{"formula": "Er2CdS4", "sg": "Fd-3m, #227", "xc": "DFT (r2SCAN)", "electronic dielectric constant": 5.56, "ionic dielectric constant": 7.50, "refr. index": 2.36, "birefringence Δn": 0.000, "reflectivity below the band gap": 0.164, "αel [Å³ per formula unit]": 25.0}
{"formula": "Mg2ZnN2", "sg": "I4/mmm, #139", "xc": "DFT (r2SCAN)", "Raman shift Δν̃ of the most intense peak [cm-1]": 739, "percent of the area under the Raman spectrum due to the strongest band": 90, "Raman efficiency dS/dΩ of the most intense line [×10⁻⁹ per cm per sr]": 5000, "sum of the scattering efficiencies of all Raman lines [×10⁻⁹ per cm per sr]": 5500, "isotropic average of the electronic dielectric tensor": 6.22}